Simulation summary

Q: What does BEEF-vdW on rev-vdW-DF2 geometries give for an ordered monolayer of the carboxylic acid C13H10O2 (R-COOH → RCOO* + ½ H2, R = biphenyl-4-yl) on clean Cu(111) single-crystal surface (coverage 4.55 molecules nm⁻², 2 per surface cell) (remark: not checked against measurements)?
A: The average reaction energy per adsorbate (uncoated surface and gas as reference, negative = favourable) is -0.94 eV and the work function of the bare surface is 4.99 eV.